Compound & Symmetry & System & Theory & Remark & Surface energy γ [J/m^2] \\
\hline
Ag-In compound AgIn & P2₁/m & (100)-oriented surface, thickness t = 6.5 Å & PBEsol & - & 0.67 \\
zirconium cobalt silicide (ZrCoSi) & Pnma & (010)-oriented surface, thickness t = 5.7 Å & HSE06 & doubtful: it includes the strain energy of another functional's geometry & 2.54 \\
calcium nickel oxide (CaNi₂O₅) & Pmmn & (100)-oriented surface, thickness t = 3.6 Å & PET-OMat-S (machine-learned potential) & - & 0.56 \\
(11-20) C40 tantalum digermanide surface & - & thickness t = 6.6 Å & r2SCAN & - & 1.57 \\